DFT results

Formula  Space group  Theory  Phonon-induced electrical resistivity parallel to the basal plane at 300 K [μΩ·cm]  c-axis ρ$_e$-ph at 300 K [μΩ·cm]  Electron-phonon coupling strength λ  Electron MFP at 300 K [nm]
Al$_2$V$_5$TiC$_4$  P3m1  r²SCAN  17.87  109.0  0.247  7.704